Hf1 Pt1 S8 Sn2 (P3m1, No. 156), Se substituting for S (site 6 of 8), 1 in every 24 substituted
functional: hybrid DFT (HSE06)
computed widest band gap in the vicinity of the Fermi level: 1.508 eV
computed gap between the highest occupied and lowest unoccupied levels: 1.508 eV

Cd1 Pb1 S2 (P1, No. 1), neutral S-on-Pb antisite defect (site 3 of 3), 24-atom supercell
functional: r2SCAN+rVV10
computed widest band gap in the vicinity of the Fermi level: 1.084 eV
computed gap between the highest occupied and lowest unoccupied levels: 1.084 eV

Au1 Bi2 K2 Rb3 (R3̄m, No. 166), neutral Rb-on-Au antisite defect, 32-atom supercell
functional: evGW0@r2SCAN
computed widest band gap in the vicinity of the Fermi level: 0.789 eV
computed gap between the highest occupied and lowest unoccupied levels: 0.789 eV

Hg1 Te6 Zn5 (P4̄m2, No. 115)
functional: DFT-PBEsol
computed widest band gap in the vicinity of the Fermi level: 0.750 eV
computed gap between the highest occupied and lowest unoccupied levels: 0.750 eV